[DFT (PBEsol)] H diffusion along the symmetric tilt grain boundary of hcp Ti with boundary plane (11-21) and tilt axis [1-100] (remark: the same calculation in r2SCAN missed its lab check): segregation energy from the energetically most favorable site in bulk titanium (negative if exothermic) = 0.22 eV